Formula, Space group, System, Theory, Remark, Result
LaAgOS, P3m1, at 1 GPa, LAK, doubtful: this method may have relaxed the cell to another structure than the given one, calculated smallest direct gap 0.393 eV
Se5 Te3 W4, "P3m1, #156", -, DFT (PBE), -, electron effective mass 0.55 electron masses
PtGe3S2Se2, Imm2, -, DFT (PBE), -, density 6.627 g/cm³; mean distance to the nearest neighbour 2.573 Å; lattice constant a 5.421 Å; lattice constant b 5.463 Å; lattice constant c 10.74 Å; mean distance from the Pt site to its 5 nearest neighbours 2.631 Å
InVTe4, P-6m2, -, WC, -, density of states within about 0.2 eV of the Fermi level 0.759 states/eV per atom; spin polarisation near the Fermi level 7.73 %; largest spin moment on one atom 1.377 μB
Mo1 S3 Se1 W1, "P3m1, #156", +2% isotropic strain within the (0001) plane, PBE+D3(BJ), -, strain normal to the (0001) plane -0.674 %
Hf2S2SeTe, -, "sheet, +2.4% biaxial strain in its plane", DFT (PBE), -, electron affinity 4.8 eV
Ga1 N4 Pb2 Ta1, "P4mm, #99", at 6 GPa, DFT-LDA, -, calculated band gap 0.5 eV
Hg1 S2 Zn1, "P3m1, #156", -, Stillinger-Weber (force field), -, volume 22 Å³ per atom
Cs2PdAgF6, Fm-3m, -, PET-MAD-S 1.6 (machine-learned potential), -, lowest optical phonon at the zone centre (negative if imaginary) -69.92 cm⁻¹
F1 O2 Ta1, "P4_2/mmc, #131", at 4.5 GPa, DFT (PBE), doubtful, electron effective mass 0.55 electron masses
Ca3Cr4Ga4, I-43m, -, DFT (PBE), -, largest spin moment on one atom 0.000 μB
N1 Ti1, -, shear strain of +5.4% between the [110] and [001] directions, WC, -, density of states within about 0.2 eV of the Fermi level 0.406 states/eV per atom; mean Fermi velocity 7.174 10⁵ m/s; energy relative to the unstrained cell 13.82 meV/atom; shear stress 8.953 GPa
Ag1 In2, "R3m, #160", -1.5% strain applied along the [11-20] axis, DFT (PBE), -, lattice constant a 3.474 Å; lattice constant c 20.84 Å; density 7.831 g/cm³; mean distance to the nearest neighbour 2.956 Å; shortest distance from In to its first shell of neighbours 2.951 Å; longest distance from In to its first shell of neighbours 3.474 Å
Hg2STe, P3m1, -, DFT (PBEsol), -, bulk modulus 48 GPa
Mo1 S4 Se4 W3, "Pmm2, #25", -, GFN1-xTB (tight binding), doubtful: it relaxed to a cell whose proportions differ from the given one's by over 8%, calculated smallest direct gap 0.832 eV
Al2 F2 Mg1 N2, "F-43m, #216", -, SevenNet-0 (machine-learned potential), without LO-TO splitting, highest zone-center phonon 720 cm⁻¹